Calculated properties

When a complex of Mg substituting for Si and B substituting for Si (Mg(Si)–B(Si)) in 4H-silicon carbide is calculated with r²SCAN (remark: B_Si–Mg_Si can rearrange into a lower defect), the ΔE relative to the closest pair (lowest found, q = -3, d = 4.36 Å) is -0.30 eV. We ran r²SCAN+rVV10 on the (10-1) facet of monoclinic Al2 Bi4 Sr3 in C2/c (top layer AlBi, then Sr) and found that its average surface stress (f_xx + f_yy)/2 (positive in tension) is 0.3 N/m.